Computed values

## Sb in place of Si at the interface of NiSi(010) on Si(001), 1.69×10¹⁴ per cm²
HSE results
remark: an idealized interface; the same calculation in r2SCAN failed its lab check
shift of the electron barrier (doped less clean): -0.26 eV